Simulation summary

Crystal, Space group, Case, Functional, Result
Ac2NOBr, "P3m1, #156", -, PBEsol, ⟨ε_∞⟩ 5.269; long-wavelength index of refraction (isotropic average) 2.295
Ba2BiTaO6, "C2/m, #12", uniaxially strained by -2% along [001], r2SCAN, lowest zone-centre optic mode frequency (negative when imaginary) 30.56 1/cm; ⟨ε_∞⟩ 5.127; long-wavelength index of refraction (isotropic average) 2.264